With WC, we obtain for copper silver sulfide (AgCuS) (space group Pnma, No. 62) (uniaxially strained by +1% along [010]) (remark: doubtful) an electron effective mass of 0.46 m_e.
With PBEsol, we obtain for zinc silicon nitride (ZnSiN$_2$) (space group R$\bar{3}$m, No. 166) an electron effective mass of 0.43 m_e.
With PBEsol, we obtain for Cd7 Hg1 Se8 (space group Cm, No. 8) an electron effective mass of 0.04 m_e.
Calculations on 3C-SiC (space group F-43m) (+3% biaxial strain in the (111) plane, other dimensions held) with PBE yield an electron effective mass of 0.30 m_e. Experiment gives unstrained SiC (3C, F-43m) an electron mass of 0.32 m_e (conductivity).